AgInSiSe4 (I-4) by GGA-PBEsol (remark: doubtful) => mean electronic relative permittivity 8.695, mean lattice thermal conductivity at 300 K 2.370 W/(m K), lattice thermal conductivity across the c axis at 300 K 2.425 W/(m K), lattice thermal conductivity along the c axis at 300 K 2.259 W/(m K), mean lattice thermal conductivity at 300 K with a single isotope of each element 2.395 W/(m K), long-wavelength refractive index (mean over directions) 2.949
Rb3KBrCl3F4 (Amm2, orthorhombic) by r²SCAN => mean electronic relative permittivity 2.546, long-wavelength refractive index (mean over directions) 1.596
ordered InAl0.5Ga0.5Se3 (P1, #1), under 6 GPa by GGA-PBEsol (remark: doubtful) => mean electronic relative permittivity 9.445, long-wavelength refractive index (mean over directions) 3.073
BaO<sub>3</sub> (#41), at 10 GPa by HLE16 => mean electronic relative permittivity 2.809, long-wavelength refractive index (mean over directions) 1.676
CdCu<sub>2</sub>S<sub>4</sub>Si (#31), at 2.5 GPa by r2SCAN+D3(BJ)-ATM => mean electronic relative permittivity 6.760, long-wavelength refractive index (mean over directions) 2.600
AlCsI<sub>6</sub>Sr (#149) by GGA-PBEsol => mean electronic relative permittivity 3.327, long-wavelength refractive index (mean over directions) 1.824, birefringence (extraordinary less ordinary index) -0.129
AsCa<sub>2</sub>Na<sub>2</sub>P (#115) by r²SCAN => mean electronic relative permittivity 5.538, long-wavelength refractive index (mean over directions) 2.353, birefringence (extraordinary less ordinary index) 0.002
Y2ScCu3O6 (C2/m) by r2SCAN+D3(BJ) => mean electronic relative permittivity 4.918, long-wavelength refractive index (mean over directions) 2.218
GeLi<sub>2</sub>PbS<sub>3</sub>Se (#8), +1% (010) biaxial strain by r²SCAN => mean electronic relative permittivity 6.829, long-wavelength refractive index (mean over directions) 2.613
BaHfP2O8 (C2/m) by r2SCAN+D3(BJ) => mean electronic relative permittivity 2.829, long-wavelength refractive index (mean over directions) 1.682
CdO<sub>5</sub>Sn<sub>2</sub> (#63) by GGA-PBEsol (remark: doubtful) => mean electronic relative permittivity 4.597, long-wavelength refractive index (mean over directions) 2.144
Cl<sub>4</sub>Cs<sub>2</sub>InK (#10) by r²SCAN => mean electronic relative permittivity 2.762, long-wavelength refractive index (mean over directions) 1.662
Mg<sub>2</sub>S<sub>3</sub>SeZn<sub>2</sub> (#156), -1% uniaxial deformation along [11-20] by r2SCAN+D4 => mean electronic relative permittivity 4.737, long-wavelength refractive index (mean over directions) 2.176
CaO<sub>2</sub>Sr (#141) by r2SCAN+D3(BJ) => mean electronic relative permittivity 3.531, long-wavelength refractive index (mean over directions) 1.879, birefringence (extraordinary less ordinary index) 0.001
Ga<sub>2</sub>Se<sub>2</sub>Te (#109) by GGA-PBEsol => mean electronic relative permittivity 7.352, long-wavelength refractive index (mean over directions) 2.712, birefringence (extraordinary less ordinary index) -0.118
AlGaNSb (#9) by GGA-PBEsol (remark: doubtful) => mean electronic relative permittivity 15.74, long-wavelength refractive index (mean over directions) 3.967
CdS<sub>4</sub>Se<sub>4</sub>Zn<sub>7</sub> (#156) by GGA-PBEsol (remark: doubtful) => mean electronic relative permittivity 6.872, mean lattice thermal conductivity at 300 K 6.053 W/(m K), lattice thermal conductivity across the c axis at 300 K 6.765 W/(m K), lattice thermal conductivity along the c axis at 300 K 4.627 W/(m K), mean lattice thermal conductivity at 300 K with a single isotope of each element 6.252 W/(m K), long-wavelength refractive index (mean over directions) 2.621
Ac<sub>3</sub>Cs<sub>2</sub>KTe<sub>6</sub> (#12) by r2SCAN+D3(BJ)-ATM => mean electronic relative permittivity 5.033, long-wavelength refractive index (mean over directions) 2.244
NaLa2TaS4O2 (P1) by r2SCAN+D3(BJ)-ATM => mean electronic relative permittivity 5.813, long-wavelength refractive index (mean over directions) 2.411
CaIn<sub>2</sub>Mg<sub>2</sub>N<sub>4</sub> (#8) by r²SCAN (remark: doubtful) => mean electronic relative permittivity 6.781, long-wavelength refractive index (mean over directions) 2.604
LiRhS<sub>2</sub> (#164), [0001], [1-100] shear strain component = +1.5% by GGA-PBEsol (remark: doubtful) => mean electronic relative permittivity 14.65, long-wavelength refractive index (mean over directions) 3.828
Cs2CaClI3 (Immm) by r²SCAN => mean electronic relative permittivity 2.881, long-wavelength refractive index (mean over directions) 1.697
HInSnSr (#156) by GGA-PBEsol (remark: doubtful) => mean electronic relative permittivity 18.57, long-wavelength refractive index (mean over directions) 4.309
Li2ZnSnSe2Te2 (C2), on the lattice of Li2CdSnSe2Te2 by r²SCAN (remark: doubtful) => mean electronic relative permittivity 6.581, long-wavelength refractive index (mean over directions) 2.565